First-principles data

* Ni3Fe (P4/nmm), Pd substituting for Ni (site 1 of 3), 4.17% Pd: DFT-PBEsol average DOS within approximately ±0.4 eV of the Fermi level 1.329 states/eV per atom, spin polarization near the Fermi level -43.30 %, total spin magnetic moment of the cell 33.34 Bohr magnetons, highest spin magnetic moment among all atomic sites 2.401 Bohr magnetons
* Mg$_4$NiPtS$_8$ (C2/m): DFT-r2SCAN average DOS within approximately ±0.4 eV of the Fermi level 0.327 states/eV per atom, mixing energy relative to Mg$_2$NiS$_4$ and Mg$_2$PtS$_4$ in the Imma structure -0.294 meV per atom
* Pd$_4$Si (Fdd2), Sn substituting for Si (SnSi), 1 in 6: DFT-PBEsol average DOS within approximately ±0.4 eV of the Fermi level 0.498 states/eV per atom
* Zr$_4$CoPt(100) slab (I422), 13.0 Å film: SOGGA (remark: doubtful: it includes the strain energy of another functional's geometry) specific surface energy 2.13 J/m^2
* CsRbHgTe (F-43m), neutral Cs-on-Rb antisite, 32-atom cell: DFT-r2SCAN calculated largest spacing between adjacent energy levels near the Fermi level 2.208 eV, calculated gap between the highest occupied and lowest unoccupied levels 2.208 eV
* Ga$_4$VO$_8$ (C2/m), Co substituting for Ga ($\mathrm{Co_{Ga}}$) (4-fold site), 1 in 8: DFT-r2SCAN calculated largest spacing between adjacent energy levels near the Fermi level 0.666 eV, calculated gap between the highest occupied and lowest unoccupied levels 0.605 eV
* AuAg$_{14}$Bi (Amm2), neutral O at an interstitial site ($\mathrm{O_{i}}$), 32-atom cell: SCAN+rVV10 average DOS within approximately ±0.4 eV of the Fermi level 0.278 states/eV per atom
* Sr$_2$PtAuAl$_{12}$ (I4/mmm): r2SCAN-L cell volume per atom 20.0 Å³/atom
* In5Al3As8 (P222), neutral Al-on-In antisite (site 4 of 4), 32-atom cell: PBEsol+D3 calculated largest spacing between adjacent energy levels near the Fermi level 0.434 eV, calculated gap between the highest occupied and lowest unoccupied levels 0.434 eV
* Ta$_2$CN(11$\bar{2}$0) slab (P$\bar{6}$m2), 8.9 Å film: DFT (LDA) calculated VBM–CBM gap 0.00 eV
* Y$_6$Rh$_5$Cu (Cmmm): PET-OMAD-S (machine-learned potential) (remark: without LO-TO splitting) highest Γ-point phonon frequency 203 1/cm
* Ti$_4$GaC$_3$ (P6$_3$/mmc), Nb substituting for Ti (NbTi) (3-fold site), 12.5% Nb: DFT (LDA) average DOS within approximately ±0.4 eV of the Fermi level 0.280 states/eV per atom